Calculated properties

Si(110):H with one H on every top-layer Si atom, after uptake of 4.8 HF per nm², removal of one surface atom as SiF4(g), 1.25 nm² cell
functional: RPBE//r²SCAN+rVV10
remark: not checked against measurements; a rebuilt layer, which a real surface needn't reach; an upper bound
lowest-energy removal cost among the sites examined, any ligands taken off the surface: 1.62 eV